Compound, System, Method, Remark, "Shortest interfacial N–Mo bond, adsorbate N to surface Mo [Å]", "Shortest interfacial O–Mo bond, adsorbate O to surface Mo [Å]", r(N–N) within the adsorbate [Å], d(N–O) in the adsorbate [Å]
N2O on Mo(110) in the presence of preadsorbed acac (2.3 ligands/nm²), "1.75 nm² cell, acac: acetylacetonate", rev-vdW-DF2, "the layer rearranges into a higher form than its reference, and a lower one may exist; an adsorbed state may be short-lived; it may split as it lands; the layer has a lower arrangement that the search missed", 2.07, 1.98, 1.35, 1.49